When anatase-type ZrO2 [I41/amd] (+3% uniaxial strain along [001], other dimensions held) is calculated with PET-OMat-S+D3(BJ) (machine-learned potential), the strain-induced change in total energy is 8.442 meV/atom and the longitudinal stress in uniaxial tension (+) or compression (−) is 6.162 GPa.
When PrMn3C2 [P6/mmm] (in the PrRu3C2 lattice) is calculated with LDA, the calculated energy band gap is 0.00 eV.
When Mg2Ti3O8 [P63mc] (on the lattice of Mg2Zr3O8) is calculated with PBE0, the calculated smallest direct gap is 4.794 eV.
When AlInGa2O6 [R3] is calculated with PBEsol, the atomic volume is 10.1 Å^3/atom.